Calculations on CsNiF3 in R-3m with r2SCAN+U yield an electron effective mass of 24.00 m_e.